BST50 (BaSrTi2O6) (Pm), Fe atom occupying a Ti lattice site, site fraction 1/8; PBEsol+U; net spin moment of the cell: 4 μB; largest spin moment on one atom: 3.578 μB
aluminum nitride (AlN), neutral interstitial H atom, 36 atoms/cell; r²SCAN; net spin moment of the cell: 1 μB; largest spin moment on one atom: 0.300 μB
antimony tribromide (SbBr3) (C2/m), Te atom occupying a Br lattice site (site 2 of 2), site fraction 1/24; SCAN; net spin moment of the cell: 1 μB; largest spin moment on one atom: 0.452 μB
olivine-type Mn2SiS4 (Pnma), Ga substituting for Si, 1 in 4; GGA-PBE (remark: not the ground state); net spin moment of the cell: 39 μB; largest spin moment on one atom: 4.527 μB
Al2B3N5 (R3m), neutral B monovacancy (site 3 of 3), 40 atoms/cell; GGA-PBEsol (remark: doubtful); net spin moment of the cell: 1.06 μB
β-Si3N4 (P63/m), S substituting for N (site 1 of 2), 1 in 16; GGA-PBEsol; net spin moment of the cell: 1 μB; largest spin moment on one atom: 0.372 μB
sodium selenate (Na2SeO4) (Fddd), neutral Na self-interstitial, 28 atoms/cell; GGA-PBE; net spin moment of the cell: 1 μB; largest spin moment on one atom: 0.202 μB
WMoO6 (P4mm), neutral O monovacancy (next to 1 Mo), biaxially strained by -1.6% in the (001) plane, cell of 32 atoms; GGA-PBE (remark: doubtful: the moment doesn't fit the electron count, so bands are partly filled on this k-mesh); net spin moment of the cell: 0.535 μB; largest spin moment on one atom: 0.176 μB
InYAl2N4 (P-42m), neutral Y monovacancy, 32 atoms/cell; GGA-PBE; net spin moment of the cell: 3 μB
TiSi2O6 (C222), Yb atom occupying a Ti lattice site, site fraction 1/4; GGA-PBEsol; net spin moment of the cell: 2 μB; largest spin moment on one atom: 0.958 μB
Na2AgCuO4 (P-1), N atom occupying an O lattice site (site 2 of 2), site fraction 1/12; GGA-PBE; net spin moment of the cell: 1 μB; largest spin moment on one atom: 0.555 μB
CaLa2RuO6 (R-3), Ga atom occupying a Ru lattice site, site fraction 1/4; GGA-PBE; net spin moment of the cell: 7.001 μB; largest spin moment on one atom: 1.632 μB
Ge3SiO8 (P2/m), N atom occupying an O lattice site (site 3 of 4), doped with 12.5% nitrogen; GGA-PBEsol; net spin moment of the cell: 1 μB; largest spin moment on one atom: 0.550 μB
InAl4P3As2 (Cm), neutral P monovacancy (site 3 of 3), 30 atoms/cell; GGA-PBE (remark: doubtful); net spin moment of the cell: 0.332 μB; largest spin moment on one atom: 0.024 μB
Y2CN3Br (Cmmm), S atom occupying a N lattice site (next to 4 Y), site fraction 1/12; GGA-PBE (remark: doubtful); net spin moment of the cell: 0.259 μB; largest spin moment on one atom: 0.033 μB
Cd2ZnS2Se (P3m1), As atom occupying a S lattice site (next to 3 Cd and 1 Zn), doped with 25% arsenic; PBE+U (remark: doubtful); net spin moment of the cell: 0.176 μB; largest spin moment on one atom: 0.067 μB